Calculated properties

1. adsorbate-free Al (111) facet, F atom (bonded to W, and to Al of the surface; one of 3 alike) of intact adsorbed WF6, surface coverage 0.91 nm⁻²: PBEsol ΔSCF on r2SCAN+rVV10 geometries (remark: not checked against measurements; partly dissociated, with a bond stretched by over 18%; at best metastable, as a reacted form is lower) F 1s binding energy shift relative to F bonded to W in gas-phase WF6 (work function of the adsorbate-free surface added) -4.06 eV
2. hydroxylated (-111) facet of m-HfO2 bearing 2.3 terminal and 2.3 bridging OH groups plus 2.3 adsorbed H2O per nm², F atom (in C4F5; bonded to C; F-C 1.31 Å; one of 2 alike) of reacted hexafluorobutadiene (split into F (on Hf) and C4F5 (on O)), surface coverage 0.76 nm⁻²: PBEsol ΔSCF on r2SCAN+rVV10 geometries (remark: not checked against measurements; other products may be lower) E_B(F 1s) minus E_B of F bonded to C in gaseous C4F6 (F–C 1.31 Å) -1.78 eV
3. amorphous InGaZnO4 bearing 6.9 OH groups per square nanometer, F atom (in ClF; bonded to Cl; accepting an H bond from O) of reacted ClF3 (split into ClF2O (with O from the slab, on In) and F (on In)), surface coverage 0.86 nm⁻²: r2SCAN ΔSCF on r2SCAN+rVV10 geometries (remark: not checked against measurements; one small patch, and a learned potential made the glass; the surface is metastable, as it has a lower form; other products may be lower; less sure, as electrons probably drifted into a level that the hole pulls down) F 1s core-level shift vs. the mean of the 3 F atoms bonded to Cl in gas-phase ClF3 -3.87 eV, ΔBE_final(F 1s) vs. F bonded to Cl in gas-phase ClF3, averaged over 3 atoms of this kind -2.04 eV
4. c-indium oxide, zirconium atom occupying an indium lattice site next to interstitial fluorine (Zr(In)–F(i)), charge 0, on the In site with 6 O at 2.13 to 2.23 Å, atom: F with 1 Zr at 2.12 Å, 3 In at 2.21 to 2.73 Å and 6 O at 2.36 to 2.68 Å, part of the defect: HSE06 ΔSCF on r2SCAN geometries (remark: such values missed their lab check, which had only other elements) ΔE_B(F 1s) relative to F_O (q = +1) -1.28 eV
5. OH-terminated α-Al2O3(1-102) with terminal and bridging OH densities of 4.1 and 4.1 nm⁻², respectively, F atom (bonded to Al of the surface; accepting 2 H bonds from O) of reacted HF (split into F (on Al) and H (on O)), surface coverage 0.82 nm⁻²: r2SCAN ΔSCF on r2SCAN+rVV10 geometries (remark: not checked against measurements; other products may be lower) ΔBE(F 1s) vs. F bonded to H in HF(g) -4.44 eV, ΔBE_initial(F 1s) vs. F bonded to H in HF(g) -1.61 eV, F 1s BE shift due to final-state effects, referenced to F bound to H in HF vapor -2.83 eV
6. bare W(110), F atom (in F4W; bonded to W) of the adsorbed product of the step WF5* → WF4* + F* (earlier: WF6 dissociates at its bond to F), coverage 0.88 per nm²: r2SCAN ΔSCF on r2SCAN+rVV10 geometries (remark: not checked against measurements; the product may have lower forms) F 1s binding energy shift relative to F bonded to W in gas-phase WF6 (work function of the adsorbate-free surface added) -3.88 eV, F 1s BE shift, initial-state part (adsorbate-free surface WF added, reference: F bonded to W in gas-phase WF6) -1.00 eV, electronic relaxation part of the work-function-corrected fluorine 1s XPS shift vs. F attached to W in WF6 vapour (Φ of the adsorbate-free surface added) -2.88 eV
7. Si(111) surface with each outermost Si atom capped by one H atom, F atom (bonded to Ta; F-Ta 1.88 Å; one of 4 alike) of intact adsorbed TaF5, surface coverage 0.87 nm⁻²: r2SCAN ΔSCF on r2SCAN+rVV10 geometries (remark: not checked against measurements) F 1s core-level shift vs. the mean of the 5 F atoms bonded to Ta in gas-phase TaF5 -2.58 eV, initial-state term of the F 1s core-level binding-energy shift relative to F with an Ta neighbour in gaseous TaF5, averaged over 5 such atoms -0.98 eV, ΔBE_final(F 1s) vs. F bonded to Ta in gas-phase TaF5, averaged over 5 atoms of this kind -1.60 eV
8. α-cristobalite SiO2(101) with 2.4 OSiMe3 and 2.4 OH per nm², F atom (bonded to Ti; one of 4 alike) of intact adsorbed TiF4, coverage 0.61 per nm²: r2SCAN ΔSCF on r2SCAN+rVV10 geometries (remark: not checked against measurements; one of several forms of this termination) ΔBE(F 1s) vs. F bonded to Ti in TiF4(g) -2.31 eV, ΔBE_initial(F 1s) vs. F bonded to Ti in TiF4(g) -1.13 eV, F 1s BE shift due to final-state effects, referenced to F bound to Ti in TiF4 vapor -1.18 eV
9. bare Mo(110), F atom (in C4F4; bonded to C, and to Mo of the surface; one of 2 alike) of reacted hexafluorobutadiene (split into C4F4 (on Mo) and 2 × F (on Mo)), coverage 0.89 per nm²: RPBE ΔSCF on r2SCAN+rVV10 geometries (remark: not checked against measurements; other products may be lower) ΔE_B(F 1s) + Φ(adsorbate-free surface), relative to gaseous C4F6 F bonded to C at 1.31 Å -4.92 eV
10. (10-10) surface of AlN with one NH2 group bound to each outermost aluminum atom and one hydrogen atom to each outermost nitrogen atom, F atom (bonded to W; one of 6 alike) of intact adsorbed WF6, surface coverage 1.08 nm⁻²: HSE06 ΔSCF on r2SCAN+rVV10 geometries (remark: not checked against measurements; at best metastable, as a reacted form is lower; a bond of the surface opens) ΔBE(F 1s) vs. F bonded to W in WF6(g) -5.09 eV
11. hydroxylated wurtzite ZnO(0001) (5.6 bridging OH/nm²), F atom (in ClF2; bonded to Cl; accepting an H bond from O) of reacted ClF3 (split into ClF2 (on O and Zn) and F (on Zn)), surface coverage 0.92 nm⁻²: HSE06 ΔSCF on r2SCAN+rVV10 geometries (remark: not checked against measurements; the slab has an unscreened polarization field; other products may be lower; less sure, as electrons probably drifted into a level that the hole pulls down) F 1s core-level shift vs. the mean of the 3 F atoms bonded to Cl in gas-phase ClF3 -5.04 eV
12. gaseous phosphorus pentafluoride (PF5), F atom (bonded to P; F-P 1.58 Å; one of 2 alike), isolated gas-phase molecule: all-electron r2SCAN ΔSCF on r2SCAN+rVV10 geometries ΔBE(F 1s) vs. F bonded to H in HF(g) -0.19 eV